DFT results

Cu$_2$NiNb (#99) by r2SCAN-L -> density of states within about 0.2 eV of the Fermi energy 0.573 states/eV per atom, avg. Fermi velocity v$_F$ 4.272 10⁵ m/s